First-principles data

At the vdW-DF2 level, Sc4ZrCu (space group P4/mmm, No. 123) shows an enthalpy of formation of -0.09 eV atom⁻¹. According to LDA, YCuPdIn (space group F-43m, No. 216) has an enthalpy of formation of -0.60 eV atom⁻¹. According to PBEsol, Mo2GeSi3 (space group Cm, No. 8) has an enthalpy of formation of -0.50 eV atom⁻¹. At the optB88-vdW level, Mo4GaGe (space group P4/mmm, No. 123) (remark: doubtful: it includes the strain energy of another functional's geometry) shows an enthalpy of formation of 0.04 eV atom⁻¹.